Computed values

compound, space group, case, method, remark, result
ferroelectric Pca2_1 Hf0.5Zr0.5O2(001) film sandwiched between W(110) electrodes under short-circuit conditions, -, "8 cation planes thick, ordered alloy, bcc W strained to fit the film, abrupt single-domain model, polarization counted from cubic fluorite, with 1/2 O removed and 1/2 F added for each outermost cation at its top interface, at the top electrode", RPBE on r2SCAN+rVV10 geometries, the same calculation in r2SCAN+rVV10 missed its lab check; includes any change in the interface's bonding, ΔΦB for electrons (P away from electrode − P toward electrode) -0.56 eV
Si(100)-(2×1):F with F–Si–Si–F dimers, -, "Si atom (in SiH4, which has no bond to the surface; bonded to 4 H) of reacted Si2H6 (split into H4Si (with no bond to the surface) and FH2Si (with F from the slab, on Si)), adsorbed at a surface density of 0.85 × 10¹⁴ per cm²", PBEsol ΔSCF on r2SCAN+rVV10 geometries, "its lab check passed, but had no case like this; other products may be lower", "Si 2p3/2 binding energy (referenced to the vacuum level of the adsorbate-free surface, calibrated to one measured line) 106.45 eV; ΔBE(Si 2p3/2) vs. the substrate peak 0.82 eV"
Al1 Ni1, Pm-3m, "random distribution of Zr on the Al sublattice, Al-site fraction 6%, overall site fraction 2.8/100", PBEsol, -, shortest Zr–Zr distance 2.98 Å; smallest separation between any zirconium atom and its nearest aluminum neighbour 2.83 Å; smallest separation between any zirconium atom and its nearest nickel neighbour 2.53 Å; shortest Al–Al distance 2.75 Å; smallest separation between any aluminum atom and its nearest nickel neighbour 2.42 Å; shortest Ni–Ni distance 2.71 Å
alpha-BeO, -, "oxygen monovacancy (V_O), total magnetic moment 1 μB for q = -3 and 0 μB for q = -4, metastable configuration at q = -3", DD-r2SCAN, one charge is never the lowest (negative U); the same atoms are lower as another defect; an unsure charge correction; such values missed their lab check, "vertical emission energy for radiative electron capture at charge state -3 0.22 eV; E_abs for electron photoemission to the conduction band from q = -4 (vertical) 3.63 eV; vertical luminescence energy for valence-band hole capture, initial defect charge -4 8.08 eV; vertical valence-band-to-defect transition energy, initial charge -3 11.49 eV"
dehydrated amorphous SiO2 surface exposing strained silicon atoms and bearing 1.4 free OH groups per square nanometer, -, "C atom (bonded to 2 H, C and Al; one of 3 alike) of intact adsorbed AlEt3, adsorbed at a surface density of 0.69 × 10¹⁴ per cm²", HSE06 ΔSCF on r2SCAN+rVV10 geometries, "not checked against measurements; one small patch, and a learned potential made the glass; the surface is metastable, as it has a lower form; at best metastable, as a reacted form is lower", "core-level shift (CLS) of C 1s relative to carbon bonded to 2 H, one C and one Al in the free AlEt3 molecule -1.14 eV"
bixbyite In2O3, -, "complex formed by substitutional nitrogen on the oxygen site and substitutional tin on the indium site (N_O–Sn_In), charge state +1, total spin 1/2, In site with CN = 6 (avg. In–O 2.18 Å), point group ≈ C1", r2SCAN on HSE06 geometries, -, spin population summed over all In atoms 0.00 electrons; spin population summed over all N atoms 0.80 electrons; spin population summed over all O atoms 0.21 electrons; spin population summed over all Sn atoms -0.01 electrons
amorphous 2:3:1 indium-gallium-zinc oxide, -, "In atom (neighbours O at 2.08, 2.08, 2.12, 2.16 and 2.23 Å; nearest metal Ga at 3.08 Å; 2.07 Å from the defect) at an O vacancy (charge +2; the missing O was bonded to 2 In and 1 Ga; nearest metals In at 2.1 Å, In at 2.4 Å, Ga at 2.8 Å, Ga at 3.1 Å and Zn at 3.3 Å)", HSE06 on r2SCAN geometries, "such values missed their lab check, which had only other elements; a learned potential made the glass; includes a lasting rearrangement of the glass; the sign means little, as η is near 1", C_Q (e²qQ/h) of ¹¹⁵In 211 MHz; quadrupole asymmetry parameter η 0.93
metathesis reaction InF3 + BBr3 → InBrF2 + BBr2F in the gas phase, -, -, ωB97X-D3(BJ), -, "R_In–F (reacting bond in reactant 1) 1.92 Å; Mayer bond order of the reacting In-F bond in the first reactant 0.91; q(In) (Hirshfeld, reactant 1) 0.99 e; reacting B-Br bond distance in reactant 2 1.89 Å; Mayer bond order of the reacting B-Br bond in the second reactant 1.38; Hirshfeld atomic charge q(B) in the second reactant 0.09 e"
bare W(110) slab, -, "one impact of a neutral 5 eV H atom, normal incidence, impact line 0.87 Å from a top W atom and 0.84 Å from another W atom 2.1 Å below the top, slab at 0 K", r2SCAN molecular dynamics, "one trajectory, not a mean; leaves out the loss to the electrons, which may be larger", largest depth attained by H along the inward normal from the uppermost host atom (negative above it) -0.40 Å; nearest approach of the impinging particle to any tungsten atom 1.23 Å; max. recoil KE of any W slab atom 0.05 eV
"Hf0.75Zr0.25O2 + 6.25 at.% Ba (cation basis), orthorhombic Pbca, antipolar, with 3.12% of O sites empty to balance the dopant charge", -, "fully relaxed Hf23Zr7Ba2O62 supercell, one special quasi-random structure", r2SCAN+rVV10, not checked against measurements, total energy difference with respect to the polar Pca2_1 polymorph -30.0 meV per formula unit
HfZrO4, Pc, "Ga on Hf's site next to W on Hf's site, polar orthorhombic phase, Hf and Zr in alternate (001) planes, charge 0, spin 1/2, about C1 symmetry, nucleus: Ga with 6 O at 1.93 to 2.25 Å, part of the defect, 3.71 Å from the atom with the most spin", r2SCAN on HSE06 geometries, the isotropic part lacks core polarization; in a test radical the isotropic part was over 25% off the all-electron value, ⁶⁹Ga isotropic hyperfine coupling -0.95 MHz; Ga-69 dipolar hyperfine constant A_dip (A∥ = A_iso + 2A_dip) 0.31 MHz
SiO2 on Si0.75Ge0.25(110) biaxially strained to the Si lattice constant, -, O atom (bonded to 2 Si at 1.61 to 1.62 Å with an angle of 153°; 2.5 Å from the defect's centre; 4.9 Å into the amorphous SiO2 from the other interface) at an O vacancy (charge 0; 5.5 Å into the amorphous SiO2 from the interface) in a stack, PBEsol ΔSCF on HSE06 geometries, atoms' shifts narrowly missed their lab check; one small model of the interface, "oxygen 1s binding energy minus its average over the interior of the amorphous SiO2 lacking the defect -0.10 eV; initial-state (IS) core-level shift ΔEIS of O 1s, with the mean binding energy inside the defect-free amorphous SiO2 taken as zero 0.08 eV; core-hole screening part of the oxygen 1s XPS peak shift from the mean position inside the defect-free amorphous SiO2 layer -0.18 eV"
"gallium zinc oxide (amorphous, 5 Ga per 1 Zn)", -, "O atom (bonded to 3 Ga; 3.32 Å from the defect) at an O vacancy (charge 0; the missing O was bonded to 3 Ga; nearest metals Ga at 1.5 Å, Ga at 1.7 Å, Ga at 2.4 Å, Ga at 3.1 Å and Ga at 3.4 Å)", r²SCAN, such values missed their lab check; a learned potential made the glass, C_Q(¹⁷O) 6.73 MHz; quadrupole asymmetry parameter η 0.30
"thermal ALD Ru on Ru(10-11) (precursor Ru(C6H6)(CHD), reactant O3)", -, "doses: 10 Pa for 2 s then 100 Pa for 10 s, with 5 s purges, chd: 1,3-cyclohexadiene", a mean-field microkinetic model on RPBE//rev-vdW-DF2 (worse than guessing on published processes), "this model missed its lab check; the model has no sink for the precursor's carbon, so any that stays limits growth; saturation is unsure, as dense layers rebuild the surface; etching; that may be false, as this functional puts deposition too far uphill", net per-cycle Ru growth at 300 °C -0.25 atoms/nm²
elementary step NH2(ads) + O(ads) → NH(ads) + OH(ads) on tetragonal MoSi2(110) (Mo/Si termination), -, -, optB88-vdW//rev-vdW-DF2, not checked against measurements, reaction energy with each species adsorbed separately 0.17 eV
bare β-Si3N4(0001), -, "band of the umbrella of CH3 bonded to N (mixed with the antisymmetric deformation of CH3 bonded to N; one mode per cell) at the reacting site after the step SiMe3(NMe2) → SiMe3* + NMe2*, 1.5 nm² cell", r2SCAN+rVV10, such values missed their lab check in r2SCAN+rVV10; the product may have lower forms, band position (harmonic approximation) 1470 cm⁻¹
GaSb-I, -, "substitutional oxygen on the antimony site (O_Sb), charge +1, C3v symmetry, local vibrational mode: the highest of 3, 2-fold degenerate", PBEsol at r2SCAN's lattice, -, harmonic wavenumber for a supercell of 64 lattice sites with single-k-point sampling 357 cm⁻¹
Mn substituting for Co at the Σ9 (221)[1-10] symmetric tilt grain boundary in fluorite CoSi2, -, 2.36 solute atoms per nm², r²SCAN, "a lower, rearranged form isn't counted; the functionals differ on the solute's moment", magnetic moment at the Mn solute site 1.99 μB
sapphire (Al2O3), -, "complex formed by substitutional calcium on the aluminum site and substitutional fluorine on the oxygen site (Ca_Al–F_O), charge -1, spin 1/2, about C1 symmetry, nucleus: O with 4 Al at 1.86 to 1.98 Å, 1.91 Å from the atom with the most spin", r2SCAN on HSE06 geometries, this charge is never the stable one; in a test radical the isotropic part was over 25% off the all-electron value, "¹⁷O A_iso -56.1 MHz; axial component of the ¹⁷O hyperfine tensor, (A∥ − A_iso)/2 -3.38 MHz"
homogeneous gas-phase protolytic reaction between Hf(CH3O)3(OH) and H2O producing Hf(CH3O)2(OH)2 and CH3OH, -, -, CCSD(T)//ωB97X-D3(BJ), "the same calculation in ωB97M-V missed its lab check on activation energies; the saddle lies below the separated products; its basis overbinds saddles with such heavy atoms, so the barrier is probably too low", 298 K activation enthalpy for the singlet channel measured from the separated-reactant asymptote -13.5 kJ/mol
rhombohedral perovskite LaAlO3, -, "substitutional calcium on the lanthanum site (Ca_La), total spin moment of 1 μB in the 0 charge state and 0 μB in the -1 charge state", DD-r2SCAN, such values missed their lab check, "vertical emission energy for radiative electron capture at charge state 0 4.34 eV; vertical valence-band-to-defect transition energy, initial charge 0 1.90 eV"
hafnon (HfSiO4), -, "complex formed by substitutional boron on the silicon site and an oxygen monovacancy (B_Si–V_O), charge state +1, Cs symmetry", PBEsol at r2SCAN's lattice, -, average distance between the defect B atom and 3 neighboring O atoms 1.392 Å
β-ZrF4 (100) facet, -, "reaction Zr* + N2H4(g) → Zr(N2H4)* at a top Zr atom (originally bonded to 6 F), 1.54 nm² surface cell", RPBE//r2SCAN+rVV10, not checked against measurements; a state may be metastable, reaction energy of the ligand's uptake -0.76 eV
amorphous HfO2 with 6.7 OH per nm², -, "O atom (in C4H10O3P; bonded to P, and to Hf of the surface) of reacted BuPO3H2 (split into C4H10O3P (on Hf) and H (on O)), coverage 0.42 per nm²", r2SCAN ΔSCF on r2SCAN+rVV10 geometries, "not checked against measurements; one small patch, and a learned potential made the glass; other products may be lower", core-level O 1s binding-energy shift (relative to O bonded to P in gaseous BuPO3H2) -0.95 eV; initial-state part of the O 1s shift (relative to O bonded to P in gaseous BuPO3H2) 0.53 eV; final-state (screening) part of the O 1s shift (relative to O bonded to P in gaseous BuPO3H2) -1.48 eV